According to DFT-PBEsol, TiNbMo6 in P4/mmm (remark: without LO-TO splitting) has a highest zone-center phonon of 298 cm⁻¹. According to SevenNet-0 (machine-learned potential), YRh2InGe in P4/nmm (remark: without LO-TO splitting) has a highest zone-center phonon of 275 cm⁻¹.